DFT results

| Formula | Symmetry | Case | Theory | Remark | Initial-state contribution to the W 4f XPS binding-energy shift from the pristine crystal, averaged over 3 atoms 1.8 Å from the defect centre [eV] | Initial-state contribution to the S 2p XPS binding-energy shift from the pristine crystal, averaged over 11 atoms 3.5 Å from the defect centre [eV] |
|---|---|---|---|---|---|---|
| 2H-WS2 | P63/mmc | C on S's site next to C on S's site, 2H polytype, at the measured lattice, charge 0 | r²SCAN | such values missed their lab check, which had only other elements | -0.45 | -0.17 |